Calculated properties

At the HISS level, rhombohedral VCo₂Si₃ (No. 160) shows a near-Fermi-level density of states (DOS, window half-width ≈ 0.2 eV) of 0.267 states/eV per atom.
At the r2SCAN level, a neutral Ru-on-Ge antisite in Ru4Zn2GaGe (P4/mmm) (32-atom cell) shows a near-Fermi-level density of states (DOS, window half-width ≈ 0.4 eV) of 1.037 states/eV per atom.